{"formula": "Cd2BaCs2Se4", "sg": "C2/m", "xc": "MGGAC", "calculated band gap [eV]": 2.6}
{"formula": "gamma-MnS", "sg": "P6_3mc", "case": "pressurized to 1.5 GPa", "xc": "DFT-HSE06", "remark": "not the ground state; doubtful", "calculated band gap [eV]": 1.7}